Calculated properties

crystal & space group & system & functional & work function Φ [eV] \\
\hline
WOF3 & Cmcm & sheet, 2 layers & r2SCAN+rVV10 & 5.57 \\
MnFeSi & P-62m & (10-10) surface, 5.5 Å film & HSE06 & 4.27 \\